According to DFT-PBEsol, a Zn-on-Ga substitution in GaAlNAs (P3m1) (Zn doping level: 25%) has a lattice constant a of 3.447 Å, a lattice constant c of 6.100 Å, a mean distance from the doped site to its nearest neighbour of 1.958 Å and a change in volume per atom of -2.283 %.